First-principles data

optB86b-vdW on r2SCAN geometries gives vacancy-mediated Co diffusion in IrAl (Pm-3m) (on Ir's site, paired with a vacancy of Ir) (remark: the same calculation in r2SCAN missed its lab check; may not be converged with the cell's size; an upper bound) a Q at fixed vacancy concentration of 4.44 eV.
optB86b-vdW on r2SCAN geometries predicts that Ga migration by the vacancy mechanism in WC (P-6m2) (on C's site, paired with a vacancy of C) (remark: the same calculation in r2SCAN missed its lab check) has a Q at fixed vacancy concentration of 2.82 eV.